Relaxed structures from a DFT study of CH3 adsorbed on Ru(0001) precovered with 3.1 Me-amd per nm²

They can include metastable forms and reference structures, such as a clean host or a free molecule. Learned potentials proposed many of the starting structures, and made any amorphous part.

A slab (C21H48N10Ru100), relaxed in rev-vdW-DF2 with the first 50 atoms held:
179
Lattice="13.5531 0 0 -6.7765 11.7373 0 0 0 25" pbc="T T F"
Ru 0 1.565 6
Ru 2.711 1.565 6
Ru 5.421 1.565 6
Ru 8.132 1.565 6
Ru 10.842 1.565 6
Ru -1.355 3.912 6
Ru 1.355 3.912 6
Ru 4.066 3.912 6
Ru 6.777 3.912 6
Ru 9.487 3.912 6
Ru -2.711 6.26 6
Ru 0 6.26 6
Ru 2.711 6.26 6
Ru 5.421 6.26 6
Ru 8.132 6.26 6
Ru -4.066 8.607 6
Ru -1.355 8.607 6
Ru 1.355 8.607 6
Ru 4.066 8.607 6
Ru 6.776 8.607 6
Ru -5.421 10.955 6
Ru -2.711 10.955 6
Ru 0 10.955 6
Ru 2.711 10.955 6
Ru 5.421 10.955 6
Ru 1.355 0.782 8.138
Ru 4.066 0.782 8.138
Ru 6.777 0.782 8.138
Ru 9.487 0.782 8.138
Ru 12.198 0.782 8.138
Ru 0 3.13 8.138
Ru 2.711 3.13 8.138
Ru 5.421 3.13 8.138
Ru 8.132 3.13 8.138
Ru 10.843 3.13 8.138
Ru -1.355 5.477 8.138
Ru 1.355 5.477 8.138
Ru 4.066 5.477 8.138
Ru 6.777 5.477 8.138
Ru 9.487 5.477 8.138
Ru -2.711 7.825 8.138
Ru 0 7.825 8.138
Ru 2.711 7.825 8.138
Ru 5.421 7.825 8.138
Ru 8.132 7.825 8.138
Ru -4.066 10.172 8.138
Ru -1.355 10.172 8.138
Ru 1.355 10.172 8.138
Ru 4.066 10.172 8.138
Ru 6.777 10.172 8.138
Ru 4.07 3.915 10.236
Ru 5.427 6.268 10.24
Ru 0.004 1.565 10.285
Ru 2.711 1.56 10.284
Ru 5.427 1.553 10.272
Ru 8.142 1.566 10.279
Ru 10.835 1.562 10.284
Ru -1.35 3.927 10.287
Ru 1.351 3.913 10.268
Ru 6.791 3.906 10.262
Ru 9.489 3.911 10.265
Ru -2.705 6.267 10.292
Ru 0.001 6.266 10.302
Ru 2.703 6.272 10.277
Ru 8.136 6.253 10.25
Ru -4.075 8.61 10.277
Ru -1.357 8.596 10.278
Ru 1.36 8.603 10.3
Ru 4.049 8.611 10.28
Ru 6.769 8.615 10.259
Ru -5.42 10.966 10.284
Ru -2.727 10.964 10.278
Ru 0.004 10.957 10.272
Ru 2.709 10.958 10.276
Ru 5.416 10.957 10.261
Ru 6.777 0.753 12.309
Ru 12.2 0.782 12.323
Ru -0.025 3.121 12.319
Ru 5.424 3.141 12.307
Ru 10.88 3.142 12.316
Ru 2.754 3.165 12.31
Ru 4.106 5.445 12.312
Ru 6.79 5.48 12.284
Ru 9.473 5.47 12.305
Ru 5.42 7.838 12.291
Ru -1.324 10.2 12.292
Ru 1.363 10.182 12.327
Ru 4.085 10.172 12.322
Ru 6.741 10.173 12.31
Ru 1.368 0.786 12.412
Ru 4.067 0.787 12.409
Ru 9.486 0.794 12.42
Ru 8.148 3.127 12.398
Ru -1.373 5.518 12.416
Ru 1.376 5.452 12.382
Ru 2.732 7.782 12.419
Ru 8.079 7.802 12.369
Ru -2.795 7.867 12.365
Ru -0.026 7.854 12.401
Ru -4.087 10.112 12.359
C 4.201 3.973 14.023
N -3.48 9.039 14.242
H 5.125 3.414 14.341
H 3.337 3.414 14.448
H -1.699 10.197 14.36
N 1.584 0.808 14.511
N 3.916 0.929 14.508
N 9.411 0.996 14.513
N 8.197 2.98 14.489
H 0.249 3.753 14.519
H 4.269 4.963 14.522
N 1.554 5.396 14.466
N -1.485 5.9 14.496
N 2.923 7.282 14.495
N -0.176 7.832 14.49
N 8.087 7.876 14.451
H 13.116 0.294 14.644
H 7.331 4.872 14.558
H 6.207 6.997 14.622
H 1.307 9.299 14.586
H 6.005 0.864 14.662
H 10.891 4.171 14.65
H 4.363 8.787 14.668
H 3.925 11.1 14.667
C -4.478 8.517 15.028
C -2.47 9.74 15.018
C 2.312 6.267 15.133
C -0.893 6.912 15.147
C 2.743 0.951 15.164
C 8.777 1.979 15.162
C 0.956 4.283 15.188
C 0.552 8.842 15.25
C 0.364 0.668 15.303
C 5.13 1.035 15.312
C 7.62 4.072 15.26
C -2.354 5.024 15.277
C 6.965 7.461 15.274
C 3.748 8.153 15.325
C 3.306 11.727 15.327
H 1.705 3.543 15.524
H 10.275 5.546 15.598
H -0.087 9.662 15.622
H -2.914 10.566 15.584
H 0.016 1.629 15.728
H -1.943 9.066 15.7
H 5.252 2.033 15.774
H 6.709 3.778 15.818
H 6.504 8.325 15.782
H 2.587 11.061 15.841
H 8.339 4.509 15.977
H 7.254 6.717 16.039
H 4.426 7.588 15.985
H 3.142 8.822 15.964
H 5.173 0.291 16.13
H 10.751 0.438 16.085
H 0.366 4.599 16.065
H 1.092 8.42 16.112
H -6.299 11.673 16.125
H -1.857 4.612 16.177
C -4.504 8.732 16.524
C 2.558 6.088 16.619
C 2.751 1.158 16.667
C 8.727 1.955 16.676
C -1.059 6.992 16.654
H 3.602 5.777 16.795
H -5.169 9.582 16.764
H 3.489 1.923 16.945
H -2.119 6.905 16.932
H 1.774 1.48 17.041
H 8.639 7.853 17.038
H -3.522 8.947 16.952
H 8.614 0.93 17.05
H 9.66 2.358 17.108
H 7.896 2.55 17.066
H 1.911 5.325 17.061
H -0.673 7.928 17.07
H 3.029 0.235 17.205
H -0.534 6.163 17.158
H 2.41 7.027 17.173

A slab (C21H48N10Ru100), relaxed in rev-vdW-DF2 with the first 50 atoms held:
179
Lattice="13.5531 0 0 -6.7765 11.7373 0 0 0 25" pbc="T T F"
Ru 0 1.565 6
Ru 2.711 1.565 6
Ru 5.421 1.565 6
Ru 8.132 1.565 6
Ru 10.842 1.565 6
Ru -1.355 3.912 6
Ru 1.355 3.912 6
Ru 4.066 3.912 6
Ru 6.777 3.912 6
Ru 9.487 3.912 6
Ru -2.711 6.26 6
Ru 0 6.26 6
Ru 2.711 6.26 6
Ru 5.421 6.26 6
Ru 8.132 6.26 6
Ru -4.066 8.607 6
Ru -1.355 8.607 6
Ru 1.355 8.607 6
Ru 4.066 8.607 6
Ru 6.776 8.607 6
Ru -5.421 10.955 6
Ru -2.711 10.955 6
Ru 0 10.955 6
Ru 2.711 10.955 6
Ru 5.421 10.955 6
Ru 1.355 0.782 8.138
Ru 4.066 0.782 8.138
Ru 6.777 0.782 8.138
Ru 9.487 0.782 8.138
Ru 12.198 0.782 8.138
Ru 0 3.13 8.138
Ru 2.711 3.13 8.138
Ru 5.421 3.13 8.138
Ru 8.132 3.13 8.138
Ru 10.843 3.13 8.138
Ru -1.355 5.477 8.138
Ru 1.355 5.477 8.138
Ru 4.066 5.477 8.138
Ru 6.777 5.477 8.138
Ru 9.487 5.477 8.138
Ru -2.711 7.825 8.138
Ru 0 7.825 8.138
Ru 2.711 7.825 8.138
Ru 5.421 7.825 8.138
Ru 8.132 7.825 8.138
Ru -4.066 10.172 8.138
Ru -1.355 10.172 8.138
Ru 1.355 10.172 8.138
Ru 4.066 10.172 8.138
Ru 6.777 10.172 8.138
Ru 8.133 1.549 10.273
Ru 0.003 1.566 10.273
Ru 2.701 1.553 10.265
Ru 5.418 1.56 10.278
Ru 10.842 1.567 10.27
Ru -1.346 3.916 10.286
Ru 1.337 3.92 10.28
Ru 4.076 3.911 10.271
Ru 6.763 3.917 10.266
Ru 9.5 3.912 10.272
Ru -2.705 6.25 10.264
Ru 0.003 6.254 10.297
Ru 2.707 6.258 10.277
Ru 5.421 6.254 10.262
Ru 8.134 6.252 10.268
Ru -4.082 8.597 10.261
Ru -1.344 8.602 10.27
Ru 1.351 8.621 10.283
Ru 4.068 8.609 10.259
Ru 6.783 8.606 10.278
Ru -5.436 10.957 10.266
Ru -2.709 10.96 10.265
Ru 0.011 10.966 10.3
Ru 2.706 10.954 10.284
Ru 5.426 10.953 10.273
Ru 1.329 0.769 12.311
Ru 12.213 0.766 12.298
Ru 2.696 3.086 12.283
Ru 10.825 3.135 12.311
Ru 8.167 3.161 12.29
Ru 6.764 5.46 12.311
Ru 9.487 5.457 12.315
Ru 0.016 7.829 12.319
Ru 5.42 7.791 12.293
Ru -2.709 7.855 12.311
Ru -1.385 10.142 12.331
Ru -4.041 10.162 12.299
Ru 4.094 10.169 12.3
Ru 4.043 0.785 12.402
Ru 6.726 0.836 12.366
Ru 9.505 0.779 12.402
Ru -0.022 3.131 12.413
Ru 5.445 3.105 12.37
Ru -1.339 5.478 12.42
Ru 1.43 5.506 12.38
Ru 4.06 5.466 12.363
Ru 2.745 7.829 12.381
Ru 8.104 7.782 12.382
Ru 6.78 10.134 12.424
Ru 1.359 10.21 12.419
C -2.811 9.365 14.02
N 6.115 2.104 14.245
N 2.759 5.379 14.221
H 8.044 3.048 14.325
H 2.429 3.267 14.303
H -3.762 9.869 14.343
N 9.493 0.634 14.501
N 4.137 0.921 14.511
N -0.243 3.241 14.508
N -1.082 5.403 14.507
N 3.06 7.666 14.452
N 8.003 7.792 14.468
H -2.888 8.351 14.469
N 6.824 9.797 14.529
H -1.97 9.907 14.511
N 1.319 10.515 14.515
H 11.042 2.025 14.618
H 9.218 6.079 14.569
H -1.176 7.462 14.643
H 3.678 9.664 14.573
H 0.662 1.387 14.669
H 0.314 8.71 14.666
H 5.762 11.571 14.689
H -4.479 11.712 14.764
C 2.784 4.109 14.945
C 7.158 2.832 14.969
C 3.091 6.465 14.991
C 5.144 1.57 15.056
C -0.717 4.303 15.165
C 8.545 6.669 15.22
C 3.716 8.744 15.179
C 7.39 8.758 15.16
C 1.961 11.491 15.166
C 10.3 1.56 15.285
C 0.195 2.131 15.327
H 6.8 3.812 15.332
H 3.792 3.854 15.306
C -1.23 6.602 15.316
C 0.575 9.556 15.315
C 3.099 0.393 15.389
H 4.775 8.5 15.356
C 6.207 10.822 15.357
H 7.749 5.979 15.565
H 9.711 2.384 15.733
H -0.365 9.978 15.724
H 7.567 2.25 15.81
H 2.073 4.112 15.79
H -2.2 6.65 15.847
H -0.636 1.64 15.855
H 2.655 1.179 16.02
H 5.393 10.437 15.999
H -3.297 11.327 16.047
H 6.942 11.325 16.011
H 10.845 1.048 16.1
H 0.934 2.435 16.092
H -0.418 6.708 16.06
H 9.137 6.988 16.097
H 3.227 8.966 16.146
H 1.159 9.149 16.16
H 4.616 5.807 16.347
C 3.601 6.244 16.394
C 5.254 1.751 16.553
C -0.847 4.257 16.676
C 7.345 8.644 16.671
C 1.869 11.572 16.678
H 5.46 2.8 16.811
H 8.785 0.86 17.04
H 6.088 1.155 16.957
H -1.127 3.252 17.014
H -1.612 4.956 17.03
H 2.97 5.542 16.955
H 3.663 7.176 16.963
H 6.99 7.647 16.974
H 0.9 11.209 17.041
H 4.345 1.444 17.075
H 8.354 8.768 17.099
H 6.695 9.389 17.135
H 0.101 4.517 17.18
H 2.648 10.951 17.157

A slab (C21H48N10Ru100), relaxed in rev-vdW-DF2 with the first 50 atoms held:
179
Lattice="13.5531 0 0 -6.7765 11.7373 0 0 0 25" pbc="T T F"
Ru 0 1.565 6
Ru 2.711 1.565 6
Ru 5.421 1.565 6
Ru 8.132 1.565 6
Ru 10.842 1.565 6
Ru -1.355 3.912 6
Ru 1.355 3.912 6
Ru 4.066 3.912 6
Ru 6.777 3.912 6
Ru 9.487 3.912 6
Ru -2.711 6.26 6
Ru 0 6.26 6
Ru 2.711 6.26 6
Ru 5.421 6.26 6
Ru 8.132 6.26 6
Ru -4.066 8.607 6
Ru -1.355 8.607 6
Ru 1.355 8.607 6
Ru 4.066 8.607 6
Ru 6.776 8.607 6
Ru -5.421 10.955 6
Ru -2.711 10.955 6
Ru 0 10.955 6
Ru 2.711 10.955 6
Ru 5.421 10.955 6
Ru 1.355 0.782 8.138
Ru 4.066 0.782 8.138
Ru 6.777 0.782 8.138
Ru 9.487 0.782 8.138
Ru 12.198 0.782 8.138
Ru 0 3.13 8.138
Ru 2.711 3.13 8.138
Ru 5.421 3.13 8.138
Ru 8.132 3.13 8.138
Ru 10.843 3.13 8.138
Ru -1.355 5.477 8.138
Ru 1.355 5.477 8.138
Ru 4.066 5.477 8.138
Ru 6.777 5.477 8.138
Ru 9.487 5.477 8.138
Ru -2.711 7.825 8.138
Ru 0 7.825 8.138
Ru 2.711 7.825 8.138
Ru 5.421 7.825 8.138
Ru 8.132 7.825 8.138
Ru -4.066 10.172 8.138
Ru -1.355 10.172 8.138
Ru 1.355 10.172 8.138
Ru 4.066 10.172 8.138
Ru 6.777 10.172 8.138
Ru 2.715 6.262 10.236
Ru 4.072 8.615 10.24
Ru 0.001 1.576 10.284
Ru 2.695 1.575 10.278
Ru 5.426 1.567 10.272
Ru 8.13 1.568 10.276
Ru 10.837 1.567 10.261
Ru -1.351 3.913 10.285
Ru 1.356 3.907 10.284
Ru 4.072 3.9 10.272
Ru 6.787 3.914 10.279
Ru 9.48 3.909 10.284
Ru -2.706 6.275 10.287
Ru -0.004 6.26 10.268
Ru 5.436 6.254 10.262
Ru 8.133 6.258 10.265
Ru -4.061 8.615 10.292
Ru -1.354 8.614 10.302
Ru 1.347 8.619 10.277
Ru 6.781 8.6 10.25
Ru -2.712 10.943 10.278
Ru -5.43 10.958 10.277
Ru 0.005 10.95 10.3
Ru 2.694 10.959 10.28
Ru 5.414 10.963 10.259
Ru 4.097 0.81 12.292
Ru 6.784 0.793 12.327
Ru 9.506 0.782 12.322
Ru 12.162 0.783 12.31
Ru 5.422 3.101 12.309
Ru 10.845 3.129 12.323
Ru -1.38 5.468 12.32
Ru 1.398 5.512 12.31
Ru 4.069 5.488 12.307
Ru 9.525 5.489 12.316
Ru 2.75 7.793 12.312
Ru 5.434 7.827 12.284
Ru 8.118 7.818 12.305
Ru 4.064 10.185 12.291
Ru 1.335 0.722 12.359
Ru 0.013 3.133 12.412
Ru 2.712 3.134 12.409
Ru 8.131 3.142 12.42
Ru 6.793 5.474 12.398
Ru 0.021 7.799 12.382
Ru -2.728 7.865 12.416
Ru 1.377 10.13 12.419
Ru 6.724 10.15 12.369
Ru -4.15 10.214 12.365
Ru -1.382 10.201 12.401
C 2.846 6.32 14.023
N -4.835 11.387 14.242
H 3.77 5.761 14.341
H 3.724 0.806 14.359
H 1.982 5.761 14.448
N 0.23 3.154 14.511
N 2.561 3.277 14.508
N 8.054 3.343 14.513
N 6.841 5.327 14.489
H -1.107 6.1 14.519
H 2.914 7.31 14.522
N 0.198 7.743 14.465
N -2.841 8.247 14.496
N 1.567 9.629 14.495
N -1.531 10.179 14.49
N 6.732 10.223 14.451
H 11.764 2.635 14.647
H 5.98 7.221 14.559
H 4.853 9.343 14.623
H -0.048 11.646 14.586
H 9.345 1.709 14.668
H 4.651 3.205 14.661
H 9.536 6.519 14.651
H 3.008 11.134 14.668
C 2.952 0.35 15.018
C -5.832 10.865 15.028
C 0.956 8.614 15.133
C -2.248 9.259 15.147
C 1.389 3.299 15.164
C 7.42 4.325 15.162
C -0.4 6.63 15.188
C -0.803 11.189 15.249
C 8.725 2.335 15.327
C -0.99 3.014 15.304
C 3.776 3.382 15.311
C 6.266 6.419 15.26
C -3.709 7.372 15.277
C 5.611 9.808 15.275
C 2.393 10.499 15.325
H 0.35 5.891 15.524
H 5.335 0.272 15.622
H 2.509 1.176 15.583
H 8.92 7.893 15.597
H -1.341 3.975 15.726
H -3.298 11.413 15.7
H 8.005 1.669 15.84
H 3.901 4.38 15.77
H 5.353 6.127 15.816
H 5.15 10.672 15.782
H 6.984 6.854 15.979
H 5.9 9.065 16.04
H 3.071 9.934 15.984
H 1.787 11.169 15.965
H -0.874 2.285 16.129
H 3.817 2.639 16.131
H 9.393 2.783 16.086
H -0.989 6.946 16.065
H -0.263 10.767 16.112
H -3.213 6.96 16.177
C -5.859 11.079 16.524
C 1.202 8.435 16.619
C 1.395 3.505 16.667
C 7.368 4.3 16.676
C -2.414 9.34 16.654
H 0.242 0.183 16.765
H 2.245 8.123 16.795
H 2.143 4.258 16.949
H -3.475 9.254 16.932
H 7.252 3.274 17.048
H 0.422 3.841 17.037
H 7.294 10.195 17.038
H -4.88 11.305 16.951
H 8.301 4.7 17.11
H 6.537 4.895 17.066
H 0.555 7.673 17.061
H -2.028 10.275 17.07
H 1.656 2.576 17.206
H -1.891 8.511 17.158
H 1.054 9.374 17.172

A slab (C21H48N10Ru100), relaxed in rev-vdW-DF2 with the first 50 atoms held:
179
Lattice="13.5531 0 0 -6.7765 11.7373 0 0 0 25" pbc="T T F"
Ru 0 1.565 6
Ru 2.711 1.565 6
Ru 5.421 1.565 6
Ru 8.132 1.565 6
Ru 10.842 1.565 6
Ru -1.355 3.912 6
Ru 1.355 3.912 6
Ru 4.066 3.912 6
Ru 6.777 3.912 6
Ru 9.487 3.912 6
Ru -2.711 6.26 6
Ru 0 6.26 6
Ru 2.711 6.26 6
Ru 5.421 6.26 6
Ru 8.132 6.26 6
Ru -4.066 8.607 6
Ru -1.355 8.607 6
Ru 1.355 8.607 6
Ru 4.066 8.607 6
Ru 6.776 8.607 6
Ru -5.421 10.955 6
Ru -2.711 10.955 6
Ru 0 10.955 6
Ru 2.711 10.955 6
Ru 5.421 10.955 6
Ru 1.355 0.782 8.138
Ru 4.066 0.782 8.138
Ru 6.777 0.782 8.138
Ru 9.487 0.782 8.138
Ru 12.198 0.782 8.138
Ru 0 3.13 8.138
Ru 2.711 3.13 8.138
Ru 5.421 3.13 8.138
Ru 8.132 3.13 8.138
Ru 10.843 3.13 8.138
Ru -1.355 5.477 8.138
Ru 1.355 5.477 8.138
Ru 4.066 5.477 8.138
Ru 6.777 5.477 8.138
Ru 9.487 5.477 8.138
Ru -2.711 7.825 8.138
Ru 0 7.825 8.138
Ru 2.711 7.825 8.138
Ru 5.421 7.825 8.138
Ru 8.132 7.825 8.138
Ru -4.066 10.172 8.138
Ru -1.355 10.172 8.138
Ru 1.355 10.172 8.138
Ru 4.066 10.172 8.138
Ru 6.777 10.172 8.138
Ru 0 1.563 10.279
Ru 2.715 1.553 10.283
Ru 5.409 1.559 10.278
Ru 8.133 1.561 10.264
Ru 10.845 1.567 10.286
Ru -1.361 3.915 10.268
Ru 1.346 3.928 10.283
Ru 4.07 3.898 10.254
Ru 6.771 3.912 10.262
Ru 9.492 3.914 10.267
Ru -2.711 6.26 10.304
Ru 0 6.253 10.29
Ru 2.699 6.272 10.258
Ru 5.429 6.259 10.265
Ru 8.139 6.265 10.286
Ru -4.068 8.6 10.305
Ru -1.375 8.603 10.282
Ru 1.358 8.605 10.277
Ru 4.07 8.607 10.254
Ru 6.776 8.602 10.294
Ru -5.424 10.944 10.264
Ru -2.728 10.956 10.271
Ru 0 10.971 10.261
Ru 2.722 10.966 10.255
Ru 5.43 10.963 10.275
Ru 1.346 0.772 12.321
Ru 6.791 0.804 12.305
Ru 0.022 3.13 12.312
Ru 2.664 3.095 12.3
Ru 8.125 3.119 12.28
Ru 10.833 3.143 12.312
Ru 4.047 5.446 12.308
Ru 6.747 5.446 12.299
Ru 0.018 7.888 12.318
Ru -4.096 10.177 12.327
Ru -1.326 10.179 12.323
Ru 1.335 10.176 12.326
Ru 4.081 10.186 12.285
Ru 6.785 10.18 12.324
Ru 4.046 0.781 12.421
Ru 9.495 0.796 12.405
Ru 12.192 0.793 12.411
Ru 5.424 3.102 12.383
Ru 9.446 5.449 12.387
Ru -1.327 5.47 12.4
Ru 1.438 5.474 12.391
Ru -2.684 7.801 12.421
Ru 5.363 7.811 12.375
Ru 8.103 7.797 12.412
Ru 2.715 7.889 12.444
N 2.904 5.645 14.05
C 0.007 9.514 14.023
N 3.939 7.872 14.179
C 2.834 7.026 14.42
H -0.878 10.108 14.39
N 9.646 0.79 14.505
N 11.974 0.864 14.508
N 4.044 1.065 14.515
N 5.439 2.918 14.458
H 0.062 3.981 14.525
N 9.139 5.41 14.461
N -1.224 5.634 14.491
N 7.977 7.43 14.486
N -2.409 7.637 14.515
H -0.065 8.5 14.471
H 0.904 10.018 14.462
H 7.564 0.977 14.629
H 10.439 3.778 14.567
H 6.069 4.9 14.643
H 4.798 9.743 14.622
H 0.464 1.265 14.661
H 2.967 3.665 14.747
H 7.046 9.29 14.681
H -3.523 9.385 14.68
H -4.337 11.478 14.71
C 4.014 9.077 15.027
C 4.821 1.957 15.146
C 8.442 6.343 15.119
H 3.073 9.648 15.057
C 10.812 0.769 15.166
H 7.252 3.699 15.209
C 6.18 3.936 15.179
C 9.725 4.311 15.217
C -0.575 4.555 15.225
C 2.945 4.687 15.159
C -1.762 6.66 15.162
C 8.421 0.774 15.295
C -0.353 0.894 15.301
C 7.262 8.404 15.301
C -2.93 8.723 15.326
C 3.142 0.286 15.36
H 8.985 3.56 15.545
H 1.014 6.747 15.51
C 1.947 7.313 15.611
H -1.297 3.844 15.667
H 6.3 8.006 15.668
H 1.689 8.371 15.708
H 6.717 11.625 15.66
H 2.062 4.767 15.811
H 3.846 4.845 15.777
H -2.125 9.326 15.788
H 1.457 11.535 15.784
H 2.547 0.934 16.03
H 0.088 4.909 16.03
H -3.106 11.28 15.981
H 8.417 1.55 16.084
H 10.278 4.655 16.108
H -3.588 8.377 16.142
H 4.295 8.803 16.062
H -0.426 1.572 16.172
H 5.822 4.093 16.21
H 7.853 8.745 16.173
C 4.993 1.868 16.65
C 8.119 6.173 16.59
H 2.445 7.007 16.551
C 10.819 0.627 16.676
C -1.639 6.761 16.67
H 7.036 6.293 16.751
H 6.005 2.169 16.946
H 9.922 0.111 17.036
H 11.693 0.057 17.015
H 4.834 0.843 17.004
H 8.411 5.191 16.973
H -1.079 7.668 16.951
H -1.135 5.9 17.115
H -2.63 6.846 17.14
H 10.857 1.614 17.172
H 4.279 2.517 17.186
H 8.61 6.941 17.209
